First-principles data

Au2MgSiS4 (Pmn21), free-standing 2D crystal, 2 ML
functional: PBE+D3(BJ)
E_vac − E_CBM: 3.55 eV

PtHfSi(001) surface (Pnma), 7.6-Å-thick slab
functional: PET-OMAD-S (machine-learned potential)
surface formation energy: 2.40 J m-2

Cu3Co(110) surface (Pmmm), 8.1-Å-thick slab
functional: EAM (force field)
surface formation energy: 1.60 J m-2

dhcp Cu(0001) surface, 4.2-Å-thick slab
functional: PBE+D3
work function φ: 4.78 eV
experiment: Cu (Fm-3m): work function 4.48 eV (approximate, photoelectric threshold)

NiRu5 (Pmn21)
functional: r2SCAN+rVV10
electronic DOS in a window of about ±0.4 eV centered on the Fermi energy: 1.004 states/eV per atom

ZrSSe, neutral point defect v(Se) in a sheet, 36-atom host supercell, chemical potentials taken from the elemental phases
functional: DFT-r2SCAN
formation energy: 3.02 eV

SnGeSeTe (P21/m), free-standing 2D crystal, layer count 1
functional: DFT (LDA)
remark: doubtful
ionization potential: 4.45 eV

Ga7As3Sb4 (P1), neutral Ga vacancy (site 4 of 7), 28-atom cell, from the pure elements
functional: DFT-r2SCAN
remark: doubtful
formation energy: 2.60 eV

SbGaSe2Te (R3m), free-standing 2D crystal, 2 ML
functional: DFT-r2SCAN
DOS at E_F: 0.147 states/eV per atom

Sn3Ge3SeS2Te3(010) surface (Cm), 6.2-Å-thick slab
functional: HSE06@PBE
calculated minimum direct band gap: 0.939 eV

SnSi2Ge3(010) surface (Imm2), slab thickness 18.2 Å, H-passivated
functional: DFT-PBEsol
distance between the slab's top and bottom atomic planes, not counting H: 16.36 Å
d_min (non-H atoms only): 2.391 Å

Ge2SiCN4O2 (P1)
functional: PBE+D3(BJ)
directionally averaged hole effective mass (harmonic mean): 1.624 m_0
ΔH_mix relative to GeSiN2O (Cc) and GeCN2O (Cc): 20.87 meV atom⁻¹